Q: What does HSE06 on r2SCAN geometries give for an H atom (neighbours In at 1.73 Å (which has 4 O); nearest O at 2.47 and 2.71 Å) at an O vacancy holding one H (charge -1; as H on metal; the missing O was bonded to 2 In and 1 Ga; nearest metals In at 2.0 Å, Ga at 2.2 Å, In at 2.3 Å, In at 3.4 Å and Ga at 3.6 Å) in amorphous InGaZnO_x (In/Ga/Zn molar ratio 3/1/1) (remark: such values missed their lab check, which had only other elements; a learned potential made the glass; metals trap two of the electrons, and in HSE06 such forms are almost never as stable as charge +1)?
A: The quadrupole coupling C_Q of ²H is 0.056 MHz and the field-gradient asymmetry η is 0.11.

Task: estimate the r²SCAN result for an O atom (bonded to 3 Ga and 1 Zn at 1.84 to 2.37 Å) in Ga-Zn-O in the amorphous phase (Ga:Zn at. ratio 2:1) (quenched, defect-free, sample ID 3) (remark: such values missed their lab check; a learned potential made the glass).
Answer: quadrupole coupling C_Q of ¹⁷O 5.02 MHz and field-gradient asymmetry η 0.54

Q: What does HSE give for C on Al's site next to Ga on Al's site in α-Al2O3 (space group R-3c) (charge 0, spin 1/2, about C1 symmetry, nucleus: O with 1 C at 1.38 Å, 2 Al at 1.95 to 2.15 Å and 1 Ga at 2.23 Å, 1.38 Å from the atom with the most spin) (remark: this charge is never the stable one)?
A: The principal ¹⁷O hyperfine value (smallest in size) is 0.50 MHz, the principal ¹⁷O hyperfine value (middle in size) is -2.28 MHz, the principal ¹⁷O hyperfine value (largest in size) is -41.9 MHz and the core-polarization part of the isotropic ¹⁷O hyperfine coupling is 8.19 MHz.

Q: What does r2SCAN+rVV10 give for the B_Mo defect in α-molybdenum trioxide (space group Pnma, orthorhombic) (remark: the spin is unsure)?
A: The unpaired electrons (charge +2) is 1, the unpaired electrons (charge +1) is 2, the unpaired electrons (charge 0) is 1, the unpaired electrons (charge -1) is 0.0, the unpaired electrons (charge -3) is 0.0 and the local moment on the B atom (charge +2, in its PAW sphere) is 0.00 μB.

Task: estimate the optB88-vdW//rev-vdW-DF2 result for atomic H adsorbed on Al-terminated RuAl(100) precovered with 5.6 I per nm² (1.07 nm² cell) (remark: the same calculation in rev-vdW-DF2 missed its lab check on clean surfaces).
Answer: formation energy (against H2(g)) -0.15 eV and change in adsorption energy from the clean surface (positive if weaker) 0.10 eV

Q: What does r²SCAN give for solute Co atoms in RhSi (rhodium silicide) (space group Pnma, orthorhombic) (element-rich limits at μi = μi(pure element) or where a vacancy formation energy reaches zero, other compounds neglected) (remark: not checked against measurements)?
A: The equilibrium activation energy of diffusion as an interstitial, from its most stable site (Rh-rich) is 2.28 eV and the equilibrium activation energy of diffusion as an interstitial, from its most stable site (Si-rich) is 3.97 eV.

Q: What does B2GP-PLYP-D3(BJ)//ωB97X-D3(BJ) give for the gas-phase dissociative electron attachment e⁻ + Hf(OMe)4(py) → Hf(OMe)3(py) + OCH3⁻ (py: pyridine) (remark: not checked against measurements)?
A: The thermochemical threshold energy at 0 K is 3.01 eV.

Q: What does r2SCAN+rVV10 give for a free-standing SnO2(100) thin film (rutile, P42/mnm, 6 cation layers) (2×1 surface unit cell, area 30 Å², HF adsorbed on both sides, 3 on each) (remark: not checked against measurements)?
A: The surface stress along the cell's 6.40 Å edge (positive if tensile) is -0.45 N/m, the surface stress perpendicular to the cell's 6.40 Å edge (positive if tensile) is 0.21 N/m and the magnitude of the shear surface stress along the cell's 6.40 Å edge is 0.10 N/m.

Task: estimate the r2SCAN+rVV10 result for the reaction Si-O + HBr → Si-Br + H-O of one molecule with one Si-O bond in amorphous La2Si2O7 network (transition state for attack on a representative 1.66 Å Si–O bond, attacked Si coordinated by 4 O, leaving O by 2 Si at 118° to that bond) (remark: a learned potential made the glass; other bonds change too; the highest of 3 saddles; a higher saddle may lie on the way).
Answer: distance from the attacked Si to the leaving O 1.66 Å, distance from the attacked Si to the molecule's Br 3.11 Å, distance from the molecule's Br to the transferred H 1.49 Å and distance from the leaving O to the transferred H 1.61 Å

Task: estimate the r²SCAN result for a Zn atom (bonded to 4 O; 3.76 Å from the defect) at an O vacancy (charge +2; the missing O was bonded to 2 Ga and 1 Zn; nearest metals Ga at 2.7 Å, Ga at 3.2 Å, Ga at 3.3 Å, Zn at 3.4 Å and Ga at 3.5 Å) in Ga-Zn-O in the amorphous phase (Ga:Zn at. ratio 1:1) (remark: not checked against measurements; a learned potential made the glass; includes a lasting rearrangement of the glass; without the cell's charged background, about 0.2 eV higher per unit of positive charge; with the core hole its sign may differ).
Answer: initial-state Zn 1s binding-energy shift (relative to its element's mean in the defect-free film) -0.01 eV and initial-state Zn 1s binding-energy shift (relative to the same atom without the defect) -0.23 eV

Q: What does RPBE give for C at the Σ19 (116)[1-10] symmetric tilt grain boundary in bcc W (1.62 solute atoms per nm²) (remark: the same calculation in r2SCAN missed its lab check)?
A: The segregation energy from its most stable site in bulk W (negative if bound) (most stable site) is -2.54 eV.

Q: What does r²SCAN give for an O atom (bonded to 4 Zn at 1.91 to 1.98 Å) in amorphous Ga-Zn oxide (Ga:Zn = 1:5) (defect-free, quenched sample 6) (remark: such values missed their lab check; a learned potential made the glass)?
A: The quadrupole coupling C_Q of ¹⁷O is 1.01 MHz and the field-gradient asymmetry η is 0.87.

Task: estimate the r2SCAN ΔSCF result for a Zn atom (with a share of the trapped electrons; neighbours O at 1.97, 2.00 and 2.09 Å; nearest metal Zn at 2.57 Å; 1.78 Å from the defect) at an O vacancy (charge 0; the missing O was bonded to 1 In and 3 Zn; nearest metals Zn at 1.6 Å, Zn at 1.8 Å, Zn at 1.8 Å, In at 2.6 Å and Zn at 3.1 Å) in amorphous In-Zn oxide (In:Zn = 1:3) (remark: not checked against measurements; a learned potential made the glass).
Answer: core-level Zn 2p binding-energy shift (relative to its element's mean in the defect-free film) -0.24 eV

Task: estimate the PBEsol on HSE06 geometries result for the Ta_Hf-Si_Hf associate in monoclinic hafnium oxide (charge 0, spin 1/2, about C1 symmetry, nucleus: Hf with 7 O at 2.04 to 2.24 Å, 3.46 Å from the atom with the most spin) (remark: hardly checked against measurements for such a metal; the isotropic part lacks core polarization).
Answer: isotropic ¹⁷⁷Hf hyperfine coupling a 15.0 MHz and axial ¹⁷⁷Hf hyperfine coupling b (A∥ = a + 2b) 1.08 MHz

Q: What does r2SCAN ΔSCF give for a Ga atom (neighbours O at 1.82, 1.82, 1.90 and 1.95 Å; nearest metal Ga at 2.79 Å; 1.64 Å from the defect) at an O vacancy (charge +2; the missing O was bonded to 2 In, 1 Ga and 1 Zn; nearest metals Ga at 1.6 Å, Zn at 1.9 Å, In at 2.5 Å, In at 2.7 Å and In at 3.3 Å) in amorphous In-Ga-Zn oxide (In:Ga:Zn = 2:1:2) (remark: not checked against measurements; a learned potential made the glass; includes a lasting rearrangement of the glass; without the cell's charged background, about 0.2 eV higher per unit of positive charge)?
A: The core-level Ga 2p binding-energy shift (relative to its element's mean in the defect-free film) is 0.55 eV.

Task: estimate the rev-vdW-DF2 result for SiH3CH3_ad on the NiSi(111) facet terminated by both Ni and Si and already bearing Cl adatoms at an areal density of 6.9 nm⁻² (1.16 nm² surface supercell) (remark: this method missed its lab check on clean surfaces; it binds differently on the clean surface).
Answer: change in adsorption energy from the clean surface (positive if weaker) -0.04 eV

Q: What does HSE06 on r2SCAN+rVV10 geometries give for polar orthorhombic HfO2 (space group 29) with cation-site Ca at 6.25% and compensating O vacancies on 3.12% of the O sublattice ((001)-oriented film at -2% biaxial strain, single Hf30Ca2O62 special quasirandom structure, lowest unconstrained polarization-switching path found for 32 formula units)?
A: The calculated band gap (at the transition state) is 5.23 eV.

Task: estimate the PBEsol (partly with r2SCAN force constants) + T-matrix and Boltzmann transport result for the Cd_Ga defect in β-gallium oxide (space group C2/m, monoclinic) (1×10²⁰ defects per cm³ on octahedral gallium sites, each of charge -1, ignoring scattering by free electrons and holes, mean over crystal directions) (remark: the same calculation in r2SCAN missed its lab check on dopants that give free carriers; the defect's scattering is probably a little low; probably a little high, from the phonon mesh).
Answer: reduction of the lattice thermal conductivity at 300 K 18 % and added thermal resistivity at 300 K 13 m K/kW

Q: What does r²SCAN give for a Ga atom (bonded to 4 O; 3.50 Å from the defect) at an O vacancy holding one H (charge -1; as H on metal; the missing O was bonded to 3 Ga; nearest metals Ga at 1.8 Å, Ga at 1.8 Å, Ga at 2.6 Å, Ga at 3.4 Å and Ga at 3.5 Å) in amorphous In-Ga oxide (In:Ga = 1:5) (remark: such values missed their lab check; a learned potential made the glass; metals trap two of the electrons, and in HSE06 such forms are almost never as stable as charge +1; includes a lasting rearrangement of the glass)?
A: The quadrupole coupling C_Q of ⁷¹Ga is 18.5 MHz and the field-gradient asymmetry η is 0.17.

Task: estimate the HSE06 ΔSCF result for an In atom (bonded to 4 O at 2.06 to 2.49 Å and 1 N at 2.17 Å; bonded to the added N; 6.0 Å into the amorphous InGa3Zn2O8 from the other interface) at an O vacancy with added N (charge 0; spin moment 1 μB; 6.4 Å into the amorphous InGa3Zn2O8 from the interface) in a stack of amorphous InGa3Zn2O8 capped with amorphous HfO2 (remark: atoms' shifts narrowly missed their lab check; one small model of the interface; the mean of any spin-split line).
Answer: core-level In 3d binding-energy shift (relative to the same atom without the defect) -0.15 eV

Q: What does r²SCAN give for an O vacancy near the o-HfO2(100)/a-Al2O3 interface (interface 2, depth 0.1 Å into a-Al2O3, CN(Al) = 2, CN(Hf) = 2) (remark: one site in one model; the same calculation in HSE06 missed its lab check)?
A: The effective correlation energy U (charge 0) is 1.11 eV and the effective correlation energy U (charge -1) is 0.19 eV.

Q: What does rev-vdW-DF2 give for adsorbed cyclo[CH2CH2CH2CH2CH2] on ScSi(010) with Sc/Si termination (lattice axes ordered c < a < b) (remark: this method missed its lab check)?
A: The adsorption energy (negative if bound) is -0.57 eV and the formation energy (against CH4(g) and H2(g)) is 2.89 eV.

Task: estimate the transition-state theory with Eckart tunneling on ωB97M-V//ωB97X-D3(BJ) result for the gas-phase ligand exchange MoO2(acac)2 + SiH2I2 → MoO2(acac)I + SiH2IOC(CH3)(CHC(CH3)(O)) (acac: acetylacetonate) (remark: not checked against measurements; a far lower saddle may exist).
Answer: log10 of the rate constant in cm³ molecule⁻¹ s⁻¹ (100 °C, high-pressure limit) -21.0, log10 of the rate constant in cm³ molecule⁻¹ s⁻¹ (200 °C, high-pressure limit) -20.2, log10 of the rate constant in cm³ molecule⁻¹ s⁻¹ (300 °C, high-pressure limit) -19.6 and log10 of the rate constant in cm³ molecule⁻¹ s⁻¹ (400 °C, high-pressure limit) -19.1

Q: What does HSE give for Ti on Hf's site next to Y on Zr's site in HfZrO4 (space group Pc) (polar orthorhombic phase, Hf and Zr in alternate (001) planes, charge 0, spin 1/2, about C1 symmetry, nucleus: Ti with 7 O at 1.93 to 2.29 Å, part of the defect, 2.03 Å from the atom with the most spin) (remark: a lower, rearranged state exists)?
A: The net spin on the atom (in its Voronoi cell) is -0.047 electrons, the net s spin on the atom (in its PAW sphere) is -0.002 electrons, the net p spin on the atom (in its PAW sphere) is -0.003 electrons and the net d spin on the atom (in its PAW sphere) is -0.046 electrons.

Q: What does r2SCAN on r2SCAN+rVV10 geometries give for the reaction Al-O + HCl → Al-Cl + H-O of one molecule with one Al-O bond in amorphous Al2SiO5 network (single representative site, r(Al–O) = 1.75 Å, 4 O on the attacked Al, 1 Si + 2 Al on the leaving O, angles to the bond 116°/150°) (remark: not checked against measurements; a learned potential made the glass; the search is unsure in glasses with a metal)?
A: The energy of the molecule beside the bond before it reacts (relative to the free gas and the empty glass) is 3.94 eV.

Task: estimate the harmonic transition-state theory on optB88-vdW//rev-vdW-DF2 result for the reaction of adsorbed NH3 with adsorbed O to form adsorbed NH2 and adsorbed OH on the Al-terminated (100) facet of NiAl (remark: the same calculation in rev-vdW-DF2 missed its lab check on barriers; a lower minimum lies just before the saddle).
Answer: log10 of the forward rate constant in s⁻¹ (200 °C, per site at unit coverages) 12.6, log10 of the forward rate constant in s⁻¹ (300 °C, per site at unit coverages) 12.4 and log10 of the forward rate constant in s⁻¹ (400 °C, per site at unit coverages) 12.3

Task: estimate the HSE06 on r2SCAN geometries result for a Zn atom (bonded to 4 O; to 3 O without the defect; 3.69 Å from the defect) at an O vacancy (charge +2; the missing O was bonded to 3 Zn; nearest metals Zn at 2.1 Å, Zn at 2.7 Å, Zn at 2.7 Å, Ga at 3.2 Å and Zn at 3.3 Å) in amorphous Ga-Zn oxide (Ga:Zn = 1:2) (remark: such values missed their lab check; a learned potential made the glass; includes a lasting rearrangement of the glass).
Answer: quadrupole coupling C_Q of ⁶⁷Zn 27.4 MHz

Task: estimate the HSE result for vanadium (V, which isn't a vacancy) on Al's site in wurtzite AlN (space group P63mc) (charge -1, spin 3/2, about C1 symmetry, nucleus: N with 3 Al at 1.83 to 1.85 Å and 1 V at 2.07 Å, 2.07 Å from the atom with the most spin).
Answer: net p spin on the atom (in its PAW sphere) 0.009 electrons

Task: estimate the GGA-PBEsol result for Sn/V(110), single adatom at a close-packed step.
Answer: distance to the nearest V atom (at the step's foot) 2.70 Å, Bader charge (at the step's foot) -0.53 e and magnitude of its Hirshfeld spin moment (at the step's foot) 0.00 μB

Q: What does PBEsol + transition-state theory with r2SCAN vibrations give for a single Si vacancy at the Si-terminated LaSi2(101) surface (ThSi2 type) (ideal bulk termination) (remark: the same calculation in r2SCAN missed its lab check on pure metals' adatoms; its lowest form is 2 × Si vacancy plus Si adatom; a lower form of the defect may exist; may not be converged with the cell's size; another, rearranged cut of this plane is lower; this ideal face wouldn't be stable in equilibrium)?
A: The log10 of the defect's own diffusion coefficient in cm²/s at 300 °C (along [010]) is -14.2.

Q: What does PBE0-D3(BJ)//ωB97X-D3(BJ) give for the gas-phase ligand-exchange reaction AlH(CH3)2 + SiH4 → AlH2(CH3) + SiH3CH3 (remark: not checked against measurements)?
A: The reaction enthalpy at 298 K is 3.2 kJ/mol.

Q: What does r2SCAN ΔSCF on r2SCAN+rVV10 geometries give for a Ga atom (in CH3Ga; bonded to C, and to 2 N of the surface) of reacted GaMe3 (split into CH3Ga (on N) and 2 × CH3 (on Si)) on bare (10-10)-oriented β-Si3N4 surface (adsorbate coverage of 0.76 per nm²) (remark: its lab check passed, but had no case like this; its calibration, in a metal, may not carry over; other products may be lower)?
A: The core-level Ga 2p3/2 binding energy (from the vacuum level of the adsorbate-free surface, calibrated to one measured line) is 1123.84 eV.